Relaxed structures from a DFT study of Hf on Zr's site next to Nb on Zr's site in ZrO2 (P21/c)

They can include metastable forms, forms that only their symmetry keeps from distorting, and reference structures, such as a clean host or a free molecule. Many lattices were held, and may come from another functional. Learned potentials proposed many of the starting structures, and made any amorphous part.

A supercell with the defect (1 Hf, 1 Nb, 96 O and 46 Zr atoms, charge +1), relaxed in r2SCAN:
144
Lattice="-4.2917 -10.4497 -5.2508 4.2917 -10.4497 5.2508 -11.1685 5.2249 5.2802" pbc="T T T"
Zr -3.398 -10.221 -3.75
O -5.002 -9.025 -2.819
O -4.496 -11.766 -2.505
O -4.521 -6.577 -2.523
O -2.62 -14.787 -1.823
O -2.662 -9.56 -1.839
O -7.773 -9.547 -1.822
O -2.625 -4.332 -1.826
Zr -6.073 -10.675 -1.51
Zr -6.044 -5.434 -1.49
Zr -3.821 -13.276 -1.102
Zr -8.973 -8.052 -1.085
Zr -3.814 -8.048 -1.099
O -7.261 -12.155 -0.78
O -2.108 -12.168 -0.794
O -12.414 -6.936 -0.773
O -7.254 -6.931 -0.79
O -2.11 -6.937 -0.792
O -2.07 -17.419 -0.736
O -0.274 -19.61 -0.125
O -5.389 -14.407 -0.107
O -0.219 -14.424 -0.119
O -10.542 -9.177 -0.098
O -5.382 -9.181 -0.137
O -0.244 -9.179 -0.127
O -10.54 -3.952 -0.11
O -5.385 -3.957 -0.109
O -0.239 -3.946 -0.124
O -4.917 -11.729 0.131
O -10.072 -6.497 0.139
O -4.911 -6.492 0.126
O -3.034 -13.993 0.789
O -8.195 -8.74 0.805
O -3.048 -8.736 0.798
O -13.358 -3.519 0.808
O -8.191 -3.527 0.792
O -3.046 -3.5 0.805
Nb -1.359 -18.039 1.119
Zr -6.495 -12.838 1.122
Zr -1.336 -12.846 1.109
Zr -11.649 -7.615 1.128
Zr -6.488 -7.618 1.116
Zr -1.334 -7.621 1.107
Zr -11.643 -2.392 1.123
Zr -6.491 -2.391 1.12
Zr -1.332 -2.385 1.098
Zr -4.272 -15.447 1.516
Zr 0.915 -15.448 1.532
Zr -9.402 -10.226 1.544
Zr -4.243 -10.234 1.528
Zr 0.906 -10.236 1.52
Zr -9.403 -5.005 1.539
Zr -4.241 -5.001 1.538
Zr 0.903 -5.004 1.519
Zr -4.245 0.213 1.546
O -2.499 -16.652 1.795
O -2.536 -11.361 1.842
O -12.856 -6.118 1.85
O -7.691 -6.131 1.849
O -2.526 -6.119 1.838
O -2.537 -0.888 1.833
O -7.695 -11.351 1.853
O -7.692 -0.908 1.854
O -5.81 -14.338 2.511
O -0.67 -14.341 2.511
O -10.981 -9.112 2.532
O -5.81 -9.11 2.51
O -0.661 -9.11 2.511
O -10.981 -3.886 2.524
O -5.815 -3.875 2.523
O -0.658 -3.873 2.51
O -5.816 1.346 2.519
O -5.339 -17.01 2.757
O -10.509 -11.789 2.797
O -5.351 -11.794 2.761
O -0.195 -11.793 2.752
O -10.515 -6.565 2.77
O -5.346 -6.564 2.758
O -0.185 -6.572 2.758
O -10.505 -1.342 2.767
O -5.337 -1.324 2.761
O -8.63 -14.769 3.435
O -3.463 -14.795 3.398
O -3.465 -9.55 3.429
O 1.681 -9.55 3.434
O -8.627 -9.538 3.436
O -8.628 -4.317 3.431
O -3.475 -4.324 3.436
O -8.63 0.904 3.436
Zr -6.92 -10.669 3.749
Zr -1.76 -10.671 3.74
Zr -6.92 -5.445 3.746
Zr -1.766 -5.446 3.737
Zr -6.921 -15.897 3.75
Zr -12.076 -10.659 3.758
Zr -12.087 -5.442 3.751
Zr -12.068 -0.219 3.759
Zr -6.924 -0.217 3.754
Zr 0.484 -8.057 4.141
Zr -9.837 -13.295 4.171
Zr -4.669 -13.288 4.155
Zr 0.483 -13.272 4.156
Zr -9.83 -8.052 4.171
Zr -4.674 -8.059 4.157
Zr -9.834 -2.834 4.169
Zr -4.685 -2.832 4.165
Zr -9.834 2.395 4.165
O -2.962 -12.167 4.465
O 2.191 -12.151 4.454
O -8.145 -12.143 4.49
O -8.124 -6.928 4.486
O -2.952 -6.945 4.468
O -8.127 -1.706 4.49
O -6.243 -9.178 5.146
O -1.03 -9.177 5.154
O -6.253 -3.955 5.153
O -5.78 -11.728 5.386
O -0.628 -11.721 5.387
O -10.94 -6.5 5.401
O -5.773 -6.5 5.389
O -0.606 -6.5 5.383
O -10.938 -1.268 5.4
O -5.784 -1.274 5.401
O -10.94 3.975 5.381
O -11.002 -11.77 5.466
O -9.061 -8.734 6.076
O -3.894 -8.747 6.054
O 1.34 -8.698 6.088
O -9.069 -3.516 6.069
O -3.909 -3.513 6.059
O -9.066 1.711 6.072
Zr -7.348 -7.613 6.38
Zr -2.196 -7.617 6.371
Zr -7.358 -2.397 6.384
Zr -5.108 -10.232 6.788
Zr -5.111 -5.008 6.788
O -8.562 -11.359 7.116
O -8.547 -6.116 7.122
O -3.394 -6.126 7.098
O -8.566 -0.918 7.135
O -6.681 -9.11 7.776
O -6.692 -3.898 7.787
O -6.217 -6.56 8.024
Hf -7.779 -5.438 8.999
